Simulation summary

According to rev-vdW-DF2, the reaction H2* → 2 H* on Ru(10-15) precovered with 2.4 (EtCp) per nm² (1.69 nm² cell) (remark: this method missed its lab check on clean surfaces' barriers; the clean surface's cell may differ in width) has a difference in gas-referenced transition-state energy between the covered and clean surfaces (covered − clean) of 0.27 eV.